DFT results

La4Al2O (I4/mmm) was studied in DFT-PBEsol, where its elastic stiffness c33 equals 70.96 GPa, its elastic stiffness c44 equals 2.69 GPa and its ν (Hill average) equals 0.391.
LiYPdGe (#216) was studied in SevenNet-0 (machine-learned potential), where its longitudinal acoustic velocity (polycrystalline average) equals 4.016 km s⁻¹, its vt (polycrystal) equals 1.522 km s⁻¹ and its ΘD (elastic) equals 197.9 K.